First-principles data

Compound, Case, Method, Remark, Result
Me-amd adsorbed on Ru(0001), "Me-amd: N,N'-dimethylacetamidinate", r2SCAN+rVV10//rev-vdW-DF2, the same calculation in rev-vdW-DF2 missed its lab check, "formation energy (against CH4(g), NH3(g) and H2(g)) 2.86 eV"
MoCp2 adsorbed on Mo(110), -, optB88-vdW//rev-vdW-DF2, the same calculation in rev-vdW-DF2 missed its lab check, "formation energy (against Mo(s), CH4(g) and H2(g)) 8.41 eV"